Simulation summary

Task: estimate the rev-vdW-DF2 result for neutral Se_W in WMoSe3Te (No. 156) (24-atom simulation cell).
Answer: mean outward relaxation of the nearest neighbours around the defect 0.196 angstrom and max. displacement of host atoms 0.367 angstrom

Task: estimate the DFT (PBE) result for neutral Vac_O (next to 1 Si and 2 Ti) in TiSiO4 (No. 65) (24-atom simulation cell).
Answer: mean outward relaxation of the nearest neighbours around the defect 0.260 angstrom and max. displacement of host atoms 0.326 angstrom

Q: What does DFT (PBEsol) give for neutral Vac_Al (site 2 of 3) in GaAlN2 (No. 156) (48-atom simulation cell)?
A: The mean outward relaxation of the nearest neighbours around the defect is 0.229 angstrom and the max. displacement of host atoms is 0.266 angstrom.

Q: What does DFT (PBEsol) give for a neutral Ga-on-In antisite in CuPt-ordered InGaAs2 (R3m) (28-atom cell)?
A: The mean outward relaxation of the nearest neighbours around the defect is -0.125 angstrom and the max. displacement of host atoms is 0.132 angstrom.

Task: estimate the DFT (PBE) result for a neutral Ti vacancy in normal spinel Mg2TiO4 (Fd-3m) (28-atom cell).
Answer: mean outward relaxation of the nearest neighbours around the defect 0.314 angstrom and max. displacement of host atoms 0.323 angstrom

Task: estimate the DFT (PBE) result for neutral Vac_Cu in cuprite (Cu2O) (24-atom simulation cell).
Answer: mean outward relaxation of the nearest neighbours around the defect -0.076 angstrom and max. displacement of host atoms 0.076 angstrom

Task: estimate the DFT (PBE) result for neutral Pt_Pd in PtPdGeSi (No. 26) (32-atom simulation cell).
Answer: mean outward relaxation of the nearest neighbours around the defect 0.004 angstrom and max. displacement of host atoms 0.037 angstrom

Q: What does r2SCAN meta-GGA give for a neutral N vacancy (site 3 of 6) in Hf2TiNb3N6 (P3m1) (48-atom cell)?
A: The mean outward relaxation of the nearest neighbours around the defect is -0.003 angstrom and the max. displacement of host atoms is 0.061 angstrom.